We ran optB88-vdW//rev-vdW-DF2 on the dissociation of adsorbed SiF<sub>2</sub>CH<sub>3</sub> into adsorbed CH<sub>3</sub> and SiF<sub>2</sub> on the Si-terminated (112) surface of tetragonal MoSi<sub>2</sub> (remark: the same calculation in rev-vdW-DF2 missed its lab check; only an estimate, as no saddle converged) and found that its activation energy (E<sub>a</sub>) relative to the adsorbed reactant state is 0.96 eV.

We ran optB88-vdW//rev-vdW-DF2 on the reaction Mo(N(CH3)2)* → Mo(CH3NCH2)* + H* on Mo(321) (remark: the same calculation in rev-vdW-DF2 missed its lab check) and found that its activation energy (E<sub>a</sub>) relative to the adsorbed reactant state is 0.48 eV.